We ran DD-PBE0 on HSE06 geometries on Mo at the Hf position in baddeleyite-type HfO2 (charge -1, spin 3/2, about C1 symmetry, nucleus: Mo with 6 O at 2.02 to 2.24 Å, part of the defect and with the most spin) (remark: transition-metal guests' couplings missed their lab check; the orbital term is left out, and may be large) and found that its isotropic ⁹⁵Mo hyperfine coupling a is 94.5 MHz and its axial ⁹⁵Mo hyperfine coupling b (A∥ = a + 2b) is -2.15 MHz.